Calculated properties

- Fr4HgSb2 (space group R-3m): r2SCAN+rVV10 E_f -0.54 eV atom⁻¹
- Li2Fe3SbO8 (space group Cc): r2SCAN+U mean atomic volume 10.6 Å^3/atom
- PbSnTeSe (space group R3m): r2SCAN+rVV10 density ρ 7.29 g cm⁻³, E_compound − E_competing phases 26 meV atom⁻¹, cohesive energy per atom 3.40 eV atom⁻¹
- RbAuCl2 (space group I4/mcm): r2SCAN+rVV10 density ρ 5.10 g cm⁻³, cohesive energy per atom 3.14 eV atom⁻¹
- UOs2Be2 (space group I4/mmm): r2SCAN meta-GGA density ρ 14.52 g cm⁻³, E_compound − E_competing phases 132 meV atom⁻¹, cohesive energy per atom 6.01 eV atom⁻¹, density of states at the Fermi level 0.80 per eV per atom
- K2(NH3)H2 (space group Cm): DFT (PBE) net magnetization 0.00 μ_B/atom
- Hg1 Mn1 O6 Te1 (space group P312, trigonal): r2SCAN+U net magnetization 0.33 μ_B/atom
- Ag1 F8 W1 (space group P2_1/m, monoclinic): r2SCAN+U maximum local moment m_max 0.49 μB, magnetization 0.00 T, energy gain of the FM state over the most stable alternative spin configuration -89.9 meV per magnetic atom
- Ca1 Ga1 Sn1 (space group P6_3/mmc, hexagonal): r2SCAN meta-GGA density ρ 4.95 g cm⁻³, E_compound − E_competing phases -21 meV atom⁻¹, cohesive energy per atom 3.32 eV atom⁻¹, density of states at the Fermi level 0.10 per eV per atom
- Ag2 Ni1 O2 (space group C2/m, monoclinic): r2SCAN meta-GGA (remark: the magnetic order is undecided) net magnetization 0.00 μ_B/atom
- Li5Mn3F12 (space group P-1): r2SCAN+U maximum local moment m_max 4.13 μB, magnetization 0.00 T, energy gain of the FM state over the most stable alternative spin configuration -6 meV per magnetic atom
- Sc1 Zr2 (space group I4/mmm, tetragonal): DFT (PBE) calculated bandgap energy 0.00 eV
- Mn1 Ni5 O8 (space group C2/m, monoclinic): r2SCAN+U E_f -1.26 eV atom⁻¹
- Ge1 Te4 Tl2 Zn1 (space group I-42m, tetragonal): r2SCAN+rVV10 mean atomic volume 30.4 Å^3/atom
- NaNi2O4 (space group C2/m), double counting: following, kelvin: 600: PBEsol+DMFT at 600 K with no U on the anions DMFT magnetic-ion character of the band-edge states (lesser of the two edge values, 0 if there is no gap or a broad band defines it) 0.0 %
- As1 Sb2 Sm2 Te1 (space group P4mm, tetragonal): r2SCAN meta-GGA (remark: 4f moments left out) net magnetization 0.00 μ_B/atom
- F1 O4 Pb1 Re1 (space group P2_1, monoclinic): evGW0 calculated bandgap energy 5.70 eV
- As1 P3 Tc1 (space group P-1, triclinic): HSE06 hybrid DFT calculated bandgap energy 0.81 eV
- Br7 Lu2 Rb1 (space group P2_1/m, monoclinic): DFT (PBE) E_f -1.82 eV atom⁻¹
- Pm1 Zn6 (space group I4/mmm, tetragonal): r2SCAN meta-GGA (remark: 4f levels left out) calculated bandgap energy 0.00 eV
- ScIrZn2 (space group Fm-3m): r2SCAN meta-GGA mean atomic volume 15.0 Å^3/atom
- F5 Fe2 K1 O1 (space group P4/mmm, tetragonal): r2SCAN+U calculated bandgap energy 3.42 eV
- Ag2MgO3 (space group I-4m2): r2SCAN meta-GGA net magnetization 0.00 μ_B/atom
- NaAgCu2Se2 (space group P4/nmm): HSE06 hybrid DFT calculated min. direct gap 0.16 eV